Computed values

crystal & symmetry & case & method & remark & result \\
\hline
h-BN & P63/mmc & C on B's site, at the measured lattice, charge -1, atom: N with 2 B at 1.43 Å and 1 C at 1.49 Å, 1.5 Å from the defect & PBEsol ΔSCF on r2SCAN geometries & such values missed their lab check & N 1s binding energy shift with respect to the pristine bulk -0.95 eV \\
diffusion of the pair of substitutional Cl and a vacancy on Cu sites along the (101)[010] symmetric tilt grain boundary in θ-CuAl2 & - & - & GGA-PBEsol & not checked against measurements; the defect's lowest form includes an antisite, and might come apart; a lower structure of the clean boundary exists & E_segr vs the same defect in bulk CuAl2 (<0 = bound) -1.16 eV \\
gas-phase dissociative electron attachment e⁻ + NiMe2(cod) → NiMe(cod) + CH3⁻ & - & cod: 1,5-cyclooctadiene & B2GP-PLYP-D3(BJ)//ωB97X-D3(BJ) & not checked against measurements; spin-contaminated & thermodynamic threshold (T = 0 K) 2.46 eV \\
aqueous cleavage of the Ti-N bond of Ti(OOH)(OH)2-NHTi(OH)3 (a cluster model of titanium nitride in peroxide) by F⁻ & - & 3 further explicit waters, etchant at 1 mol/L, a path on which the metal first binds the new group & ωB97M-V/SMD//B3LYP-D4 & this method missed its lab check; the change with temperature is unreliable; the metal has fewer neighbors than in many solids, so may react far more easily than its film; the metal may hold too few waters; ωB97M-V's barriers on metals are below measured ones; forms with a further bridge, which can be much lower, were left out & effective activation Gibbs energy at 80 °C (maximum rise above the lowest preceding minimum, reactants included) 28.8 kJ mol⁻¹; log10 of the per-bond transition state theory rate in s⁻¹ at 80 °C in 1 M etchant 8.6 \\
pristine Ru(0001) & - & ordered monolayer of the sulfonic acid C10H5F17O3S (R-SO3H → RSO3* + ½ H2, R = 1H,1H,2H,2H-perfluorodecyl), 3.17 molecules per nm², 2 per cell & optB88-vdW on rev-vdW-DF2 geometries & not checked against measurements; noisy by about 0.05 eV & substrate work function before coating 5.32 eV \\
thermally activated (plasma-free) ALD of CoSi2 on CoSi2(110) exposing both Co and Si, exposures in the order CoH(PF3)4, Si2Cl6, H2 & - & doses: 10 Pa for 2 s then 100 Pa for 10 s then 100 Pa for 10 s, with 5 s purges & a mean-field microkinetic model on optB88-vdW//rev-vdW-DF2 (worse than guessing on published processes) & this model missed its lab check; growth from the precursor alone may be false; some by-products' volatility is assumed; no growth of CoSi2; that may be false, as this functional puts deposition too far uphill & net Co atom uptake per ALD cycle at 100 °C 0.00 atoms/nm²; net Si atom uptake per ALD cycle at 100 °C 0.00 atoms/nm²; net Co atom uptake per ALD cycle at 200 °C 0.00 atoms/nm²; net Si atom uptake per ALD cycle at 200 °C 0.036 atoms/nm² \\
free-standing (001) slab of antipolar orthorhombic (Pbca) Hf0.5Zr0.5O2 with 6 cation layers & - & indexed on a 10.0 × 5.2 × 5.1 Å cell, Hf and Zr in alternate planes, bare, doped with 1 La for Hf and 1 interstitial H per 53 Å² cell, dopants in the middle layers & r2SCAN+rVV10 & not checked against measurements & mean La ECoN 7.4; average bond length d_avg at the La site 2.422 Å; mean La Bader charge 2.17 e; minimum La–H distance 4.31 Å; mean per-bond change in bond vector at large distances from the dopants 0.13 Å \\
aqueous-phase silicon–nitrogen bond hydrolysis assisted by H3PO4 in silicon nitride modeled as the Si(NH2)3-NH2 cluster & - & 3 further explicit waters, etchant at 1 mol/L, associative path & DLPNO-CCSD(T)/CBS//B3LYP-D4 plus ωB97M-V/SMD solvation & this method missed its lab check; in ωB97M-V/SMD it lies below a neighboring minimum, so is no barrier from that side & Gibbs free energy of TS2 (2 H transfers) relative to the separated reactants at 25 °C -11.6 kJ mol⁻¹ \\
monoclinic zirconium dioxide & - & Ti_Zr–Hf_Zr center, charge -1, spin 1/2, about C1 symmetry, nucleus: Hf with 7 O at 2.07 to 2.26 Å, part of the defect, 3.43 Å from the atom with the most spin & r2SCAN on HSE06 geometries & hardly checked against measurements for such a metal; the isotropic part lacks core polarization & A_iso(¹⁷⁷Hf) -0.40 MHz; ¹⁷⁷Hf anisotropic hyperfine parameter b (A∥ = a + 2b) 0.04 MHz \\
AlP (F-43m) with Cd on 3.12% of the Al sites (7.6×10²⁰ cm⁻³) & - & periodic array of neutral dopants, at the undoped r2SCAN lattice, no spin-orbit coupling & TASK on r2SCAN geometries & not checked against measurements & εv − εF for the undoped host with a jellium background at matched hole concentration 0.132 eV \\
α-cristobalite SiO2(101) surface with 4.9 single silanol groups per nm² & - & band of the Si-O stretch of O bonded to Hf and Si (mixed with the C-C stretch of CH3 bonded to C; one mode per cell) at the reacting site after the step O-H* + Hf(NEt2)4 → O-Hf(NEt2)3* + HNEt2, 1.6 nm² cell & GGA-PBEsol & the product may have lower forms & bond length averaged over the stretching bonds 1.604 Å \\
Ta5N6 & P63/mcm & interstitial Li & r²SCAN & not checked against measurements; the ideal crystal is unstable in this method & Li defect formation energy (reference: elemental bulk Li) -1.02 eV \\
polar orthorhombic (Pca21) HfO2 with Tm on 6.25% of the cation sites and compensating vacancies on 1.56% of the O sites & - & stress-free, one quasi-random Hf30Tm2O63 cell, single domain, axis 1 the long one and 3 along the polarization as counted from fluorite & LDA & not checked against measurements & d33 -2.5 pm/V; d31 -0.8 pm/V; d32 -2.0 pm/V; d15 -1.2 pm/V; d24 7.6 pm/V; effective thin-film piezoelectric constant d33,f, clamped in plane, along c -3.49 pm/V \\
formation of CH3SiCl(CH3)SiF2CH3 from SiCl(CH3)3 and SiF2 via gas-phase insertion & - & - & PW6B95-D3(BJ)//ωB97X-D3(BJ) & - & heat of reaction ΔH at 298 K -126.9 kJ mol⁻¹ \\
wurtzite AlN & P63mc & W on Al's site, charge -1, spin 2, about Cs symmetry, nucleus: Al with 4 N at 1.85 to 1.90 Å, 3.17 Å from the atom with the most spin, mean of 2 alike & r2SCAN on HSE06 geometries & sensitive to the k-mesh; the sign means little, as η is near 1 & ²⁷Al CQ 3.18 MHz \\
H-covered Si0.5Ge0.5(100) surface (2×1, 1 H on each dimer atom) & - & etch step (*Ge)(*Si)Ge(OH)2 + H2O(g) + H2O(g) → (*Ge)Ge(OH)3 + *SiH + H2O(g) (H2O breaking the Ge-Si back bond, with a second H2O as the proton's relay; once the site has reacted with 1 H2O), at the Ge that starts bonded to O at 1.79, O at 1.80, Si at 2.40 and Ge at 2.44 Å, whose 2.40 Å bond breaks, 1.22 nm² cell & RPBE//r2SCAN+rVV10 & not checked against measurements; one random arrangement of the alloy & co-adsorption energy of the two reactant molecules (negative if bound) -0.45 eV; reaction energy ΔEr (free reactants → free products) 0.44 eV; relative energy of the adsorbed product state (separated reactants = 0) 0.56 eV; E_des of the gaseous product -0.12 eV \\
gas-phase abstraction Co(acac)2 + NH2 → Co(CH3C(O)CHC(CH2)O)(acac) + NH3 & - & acac: acetylacetonate & ωB97X-D3(BJ) & - & ΔrS(298 K, 1 bar) 1.5 J/(mol K); ΔZPVE from reactants to products 5.2 kJ mol⁻¹ \\
La-doped antipolar orthorhombic Pbca Hf0.75Zr0.25O2 with 12.5% La on the cation sites and 3.12% charge-compensating O vacancies on the O sites & - & stress-free, one quasi-random Hf21Zr7La4O62 cell & r2SCAN+rVV10 & - & Bader charge of La (average) 2.15 e; Bader charge of Hf (average) 2.71 e; Bader charge of Zr (average) 2.68 e; Bader charge of O (average) -1.36 e \\
diffusion of the pair of substitutional Si and a vacancy on Al sites along the Σ11 (113)[1-10] symmetric tilt grain boundary in L12 Al3Sc & - & - & RPBE & not checked against measurements & E_segr vs the same defect in bulk Al3Sc (<0 = bound) -0.12 eV \\
bixbyite indium(III) oxide & Ia-3, #206 & Ga_In–C_O center, charge +4, C1 symmetry, atom: the defect's C, with 2 O and 1 Ga as neighbours & r²SCAN & the defect has a further local mode, which wasn't calculated & on-site force constant along the stiffest axis (all other atoms fixed) 66.5 eV/Å²; self-force constant along the middle principal axis with the rest of the lattice frozen 57.9 eV/Å²; smallest eigenvalue of the on-site force-constant matrix with all other atoms held fixed 8.36 eV/Å² \\
clean hexagonal La2O3(0001) & - & O atom (in CHO2; bonded to C, and to 2 La of the surface) of reacted HCOOH (split into CHO2 (on La) and H (on O)), coverage 0.83 per nm² & r2SCAN ΔSCF on r2SCAN+rVV10 geometries & its lab check passed, but had no case like this; the substrate's O line converged slowly; other products may be lower & O 1s initial-state shift vs. the substrate line 1.63 eV \\
gallium arsenide (GaAs) & - & Li_i–Cu_Ga center, in its lowest form at each charge & HSE06 & - & formation energy relative to the unstrained crystal at -1.5% hydrostatic volume strain, charge -1, Fermi energy at the valence band edge 10 meV; formation energy relative to the unstrained crystal at +1.5% hydrostatic volume strain, charge -1, Fermi energy at the valence band edge -12 meV; formation energy relative to the unstrained crystal at -2% biaxial strain in the (001) plane, most stable orientation, defect charge -1, Fermi energy at the valence band edge -72 meV; formation energy relative to the unstrained crystal at +2% biaxial strain in the (001) plane, most stable orientation, defect charge -1, Fermi energy at the valence band edge -162 meV; formation enthalpy change of the defect in charge state -1 with uniaxial loading along [110] to -1% strain, preferred orientation, Fermi energy at the valence-band edge -57 meV; formation enthalpy change of the defect in charge state -1 with uniaxial loading along [110] to +1% strain, preferred orientation, Fermi energy at the valence-band edge -39 meV \\
ScAl & Pm-3m & free-standing 3.1 nm thick (110) film, 13 atomic layers, 300 K, current along [001], by projection on atomic spheres & r²SCAN & - & fraction of the ballistic conductance carried by layer 1 from the top (Al/Sc) 9.6 %; fraction of the ballistic conductance carried by layer 2 from the top (Al/Sc) 9.5 %; fraction of the ballistic conductance carried by layer 3 from the top (Al/Sc) 7.3 %; fraction of the ballistic conductance carried by layer 4 from the top (Al/Sc) 5.9 %; fraction of the ballistic conductance carried by layer 5 from the top (Al/Sc) 7.0 %; fraction of the ballistic conductance carried by layer 6 from the top (Al/Sc) 7.1 % \\
Ir & Fm-3m & cleavage through a sheet of Pt on Ir sites in the (111) plane, 3.91 Pt per nm² or 1 per 4 primitive cells of the plane, neutral cell, cut between atomic planes 2.22 Å apart & r²SCAN & not checked against measurements & relaxed work of separation W_sep (both surfaces combined) 4.67 J/m² \\